First-principles data

DFT (r2SCAN) run on monoclinic Zr2O(AsO4)2 [#12], at 300 kelvin finished: lattice thermal conductivity along the a axis = 2.6 W/m-K, phonon thermal conductivity along b = 4.7 W/m-K, phonon thermal conductivity parallel to c = 3.3 W/m-K
DFT (r2SCAN) run on Na2PtF6 [P321], at 300 K finished: lattice thermal conductivity = 0.98 W/m-K, kL (no isotope scattering) = 0.99 W/m-K, phonon thermal conductivity κph in grains of size 100 nm = 0.86 W/m-K, phononic thermal diffusivity = 0.40 mm²/s, isochoric heat capacity Cv = 2.45 MJ/(m³ K), heat-capacity-weighted anharmonic linewidth (% of frequency) = 6.9
DFT (r2SCAN) run on AuGaO2 [P63/mmc], at 600 K finished: lattice thermal conductivity along the a axis = 9.0 W/m-K, phonon thermal conductivity along b = 9.0 W/m-K, phonon thermal conductivity parallel to c = 13 W/m-K
r2SCAN+rVV10 run on monoclinic AgSe2O5 [#15], at 300 kelvin finished: lattice thermal conductivity = 2.1 W/m-K, kL (no isotope scattering) = 2.1 W/m-K, phonon thermal conductivity κph in grains of size 100 nm = 1.7 W/m-K, phononic thermal diffusivity = 0.97 mm²/s, isochoric heat capacity Cv = 2.17 MJ/(m³ K), heat-capacity-weighted anharmonic linewidth (% of frequency) = 2.7
DFT (r2SCAN) run on LiSrPO4 [P61], at 600 K finished: lattice thermal conductivity along the a axis = 1.1 W/m-K, phonon thermal conductivity along b = 1.1 W/m-K, phonon thermal conductivity parallel to c = 1.3 W/m-K
r2SCAN+U run on trigonal SrNiTeO6 [#149], at 300 kelvin finished: lattice thermal conductivity = 11 W/m-K, kL (no isotope scattering) = 11 W/m-K, phonon thermal conductivity κph in grains of size 100 nm = 7.0 W/m-K, phononic thermal diffusivity = 4.6 mm²/s, isochoric heat capacity Cv = 2.27 MJ/(m³ K), heat-capacity-weighted anharmonic linewidth (% of frequency) = 0.75
DFT (r2SCAN) run on tetragonal Cu2FeSiSe4 [#121], at 300 kelvin finished: lattice thermal conductivity = 6.1 W/m-K, kL (no isotope scattering) = 6.2 W/m-K, phonon thermal conductivity κph in grains of size 100 nm = 2.7 W/m-K, phononic thermal diffusivity = 3.3 mm²/s, isochoric heat capacity Cv = 1.83 MJ/(m³ K), heat-capacity-weighted anharmonic linewidth (% of frequency) = 1.8
r2SCAN+rVV10 run on rhombohedral ordered Ga0.5Al0.5Sb [#160], at 300 kelvin finished: lattice thermal conductivity = 40 W/m-K, kL (no isotope scattering) = 41 W/m-K, phonon thermal conductivity κph in grains of size 100 nm = 11 W/m-K, phononic thermal diffusivity = 30 mm²/s, isochoric heat capacity Cv = 1.34 MJ/(m³ K), heat-capacity-weighted anharmonic linewidth (% of frequency) = 0.39